{"formula": "α-quartz silicon(IV) oxide", "sg": "#154", "case": "magnesium–sulfur defect pair (Mg_Si–S_O), charge -2, atom: S with 1 Si at 2.00 Å and 1 Mg at 2.37 Å, part of the defect", "xc": "PBEsol ΔSCF on r²SCAN geometries", "remark": "such values missed their lab check, which had only other elements", "S 2p core-level shift with respect to S_O in the 0 charge state [eV]": -3.18}